Calculated properties

BiYTeI [R-3m] was studied in r²SCAN+rVV10, where its volumetric mass density equals 6.07 g cm⁻³, its decomposition energy (negative if stable) equals 62 meV atom⁻¹ and its cohesive energy of the solid equals 3.89 eV per atom. Within r²SCAN+rVV10, U2CN [I4_1/amd] is found to have a volumetric mass density of 13.88 g cm⁻³, a decomposition energy (negative if stable) of 17 meV atom⁻¹, a cohesive energy of the solid of 7.02 eV per atom and a DOS at E_F of 0.95 per eV per atom. PbY [Pm-3m] was studied in DFT (PBE), where its volumetric mass density equals 8.48 g cm⁻³, its decomposition energy (negative if stable) equals 134 meV atom⁻¹, its cohesive energy of the solid equals 3.97 eV per atom and its DOS at E_F equals 1.29 per eV per atom. Within DFT (PBEsol), Sn2Co2NbTi [P-4m2] is found to have a volumetric mass density of 8.07 g cm⁻³ and a DOS at E_F of 1.72 per eV per atom. Co2Si2O7 [P-31m] was studied in DFT (r2SCAN), where its volumetric mass density equals 3.90 g cm⁻³, its decomposition energy (negative if stable) equals 95 meV atom⁻¹ and its cohesive energy of the solid equals 5.67 eV per atom. Sn2PI [R-3m] was studied in DFT (r2SCAN), where its volumetric mass density equals 5.56 g cm⁻³, its decomposition energy (negative if stable) equals 125 meV atom⁻¹, its cohesive energy of the solid equals 2.90 eV per atom and its DOS at E_F equals 0.10 per eV per atom. Experimentally, ZrP2O7 (Pa-3) has a density of 3.195 g/cm³ (X-ray). ZrP2O7 [R-3] was studied in r²SCAN+U, where its volumetric mass density equals 2.76 g cm⁻³. Within DFT (PBE), FeNb2C [P6_3/mmc] is found to have a volumetric mass density of 7.75 g cm⁻³, a decomposition energy (negative if stable) of 241 meV atom⁻¹, a cohesive energy of the solid of 6.87 eV per atom and a DOS at E_F of 0.68 per eV per atom.